| Formula | Symmetry | Case | Method | Remark | Result | expt. |
|---|---|---|---|---|---|---|
| AgCu2Al | P4/mmm, no. 123 | - | PET-OMAD-S (machine-learned potential) | - | elastic constant C44 81.14 GPa; polycrystalline Poisson's ratio ν (Hill average) 0.360; longitudinal wave speed cL in a polycrystal 4.682 km s⁻¹; transverse acoustic velocity vT in polycrystalline form 2.191 km s⁻¹; Debye temperature ΘD from the average sound velocity 308.9 K | - |
| In2Br4ICl | Cm | on the lattice of Sc2Br4ICl | HSE06+D3 | - | average distance from each atom to its closest neighbor 2.658 Å; mean In-site bond distance (CN = 6) 2.696 Å | - |
| Ti2Ge | P-62m | - | r²SCAN-L | doubtful: it includes the strain energy of another functional's geometry | formation enthalpy -0.6 eV per atom | - |
| Sn2Pb3Si3 | Amm2, no. 38 | - | r2SCAN | - | calculated bandgap 0.0 eV | - |
| Co3Nb2O8 | P-1, no. 2 | - | HSE12s | - | magnetic moment 0.7 Bohr magnetons per atom | - |
| tetragonal SrTiO3 | I4/mcm, no. 140 | [110], [001] shear strain component = +1.2% | rigid-ion Morse (force field) | doubtful | energy difference ΔE with respect to the unstrained lattice 0.690 meV atom⁻¹; shear stress τ 1.512 GPa | - |
| Re3N | P-6m2, no. 187 | - | r²SCAN-L | - | calculated bandgap 0.0 eV | - |
| MgHg2ZnTe4 | R3m | - | r²SCAN+rVV10+SOC | doubtful: the gap is so narrow that the bands may be crossed or inverted | calculated minimum vertical band gap 0.134 eV | - |
| InAuNiSn | P3m1, no. 156 | - | MACE-MPA-0 (machine-learned potential) | - | V/N 20 Å^3/atom | - |
| hexagonal close-packed Ti | - | +1.5% (10-10) biaxial strain | r2SCAN | - | bulk resistivity at room temperature 49 micro-ohm cm | unstrained Ti (P63/mmc): resistivity = 42 μΩ cm (bulk) |
| Ge5Se4Te | I4/mmm, no. 139 | - | r2SCAN | - | crystallographic density Dx 5.783 g/cc; average distance from each atom to its closest neighbor 2.775 Å; a-axis length 4.033 Å; length of lattice vector c 28.48 Å; mean Ge-site bond distance (CN = 6) 2.851 Å | - |
| Cs2GeF4Br2 | I4/mmm, no. 139 | - | SevenNet-0 (machine-learned potential) | - | formation enthalpy -2.2 eV per atom | - |